- low-density amorphous InGaZnO₄ (5.24 g/cm³), O atom (bonded to 1 In, 1 Ga and 2 Zn at 1.83 to 2.17 Å), melt-quench model no. 2, without defects: DFT-r2SCAN (remark: such values missed their lab check; a learned potential made the glass; the sign means little, as η is near 1) C_Q (e²qQ/h) of ¹⁷O 3.17 MHz, EFG tensor asymmetry 0.93